crystal & space group & system & theory & ΔE vs. the undeformed cell [meV per atom] & mean in-plane stress (negative in compression) [GPa] \\
\hline
SiSn & C2/c, monoclinic & -0.5% (001) biaxial strain & DFT-r2SCAN & 0.479 & -0.571 \\